DFT results

## alpha-Al2O3 in R-3c, C on Al's site next to N on O's site, charge 0, C1 symmetry, local vibrational mode: the 2nd highest of 3
HSE06 at r²SCAN's lattice results
remark: its lab check passed, but had no case like this
harm. freq.: 1197 cm⁻¹

## the aqueous equilibrium [MnCl2(H2O)4] ⇌ [MnCl2(OH)(H2O)]⁻ + 2 H2O + H⁺
ωB97M-V/C-PCM//B3LYP-D4 with no outer waters and a literature proton hydration energy results
remark: the same calculation in ωB97M-V/SMD missed its lab check
negative base-10 logarithm of the acid dissociation constant at 25 °C: 11.3

## C in P63/mmc, graphitic phase, under uniaxial tensile stress along [10-10]
r²SCAN+rVV10 results
transverse strain ε_[-12-10] under an applied tensile strain of 15%: -1.4 %
transverse strain ε_[-12-10] under an applied tensile strain of 17.5%: -1.4 %
transverse strain ε_[-12-10] under an applied tensile strain of 20%: -1.4 %
transverse strain ε_[-12-10] under an applied tensile strain of 22.5%: -1.4 %
transverse strain ε_[-12-10] under an applied tensile strain of 25%: -1.0 %

## amorphous Ga-Zn-O with Ga:Zn = 1:5, O atom (bonded to 4 Zn; 3.07 Å from the defect) at an O vacancy holding one H (charge +1; as H on metal; the missing O was bonded to 1 Ga and 3 Zn; nearest metals Zn at 1.5 Å, Zn at 2.1 Å, Zn at 2.1 Å, Ga at 2.4 Å and Zn at 3.4 Å)
LAK on r²SCAN geometries results
remark: such values missed their lab check; a learned potential made the glass
C_Q (e²qQ/h) of ¹⁷O: 2.21 MHz

## layered hexagonal (held flat) AlN with Mg on 16.7% of the cation sites and Hf on 16.7% of the cation sites, stress-free, one quasi-random Al32Mg8Hf8N48 cell
r²SCAN results
remark: not checked against measurements
relative energy (wurtzite phase = 0): 102.3 meV per formula unit

## La2PBr2 in P-3m1, at the r2SCAN equilibrium geometry
HSE06 + Boltzmann transport with a constant relaxation time results
remark: the same calculation in r2SCAN missed its lab check on Hall coefficients for a constant mean free path; without dispersion, so weakly bound layers or chains may lie too far apart; so anisotropic that a polycrystal's value can lie far from the mean; numerically unsure, as it hardly conducts in one direction
ordinary Hall effect (OHE) coefficient in a weak a-axis magnetic field at 295 K (negative for electrons): -7.55 ×10⁻¹⁰ m³/C
low-field ordinary Hall coeff. (295 K, B ∥ c, n-type negative): -7.55 ×10⁻¹⁰ m³/C
ordinary R_H at 295 K (low-field limit, directional average, negative if electron-like): -7.55 ×10⁻¹⁰ m³/C

## clean Mo(110), reaction MoO2(acac)2 → MoO(acac)2* + O* (MoO2(acac)2 = bis(acetylacetonato)dioxomolybdenum) at a full inhibitor layer of butanethiol (bound by BuSH → C4H9S* + ½ H2; 5.9 per nm²), surface cell area 1.54 nm², p = 10 Pa
transition-state theory on rev-vdW-DF2//r²SCAN+rVV10 results
remark: not checked against measurements; from a constrained structure, not a true saddle; the final products' energy is unknown; with estimated vibrations
log10 of the site-normalized net reaction rate in s⁻¹ at 150 °C, with competing channels neglected: -66.8
log10 of the site-normalized net reaction rate in s⁻¹ at 250 °C, with competing channels neglected: -55.0
log10 of the site-normalized net reaction rate in s⁻¹ at 350 °C, with competing channels neglected: -47.0

## a-HfO2/a-In2O3 interface with a nearby oxygen vacancy, 1.3 Å into the amorphous In2O3 from interface 1, total charge +2, reaction: H in the O vacancy + H on a nearby anion → the vacancy + H2
r²SCAN + harmonic transition-state theory results
remark: one path at one site in one model; only H's modes are counted; no tunnelling; not checked against measurements
k_H/k_D for the reverse reaction at 125 °C: 2.7
k_H/k_D for the reverse reaction at 400 °C: 2.2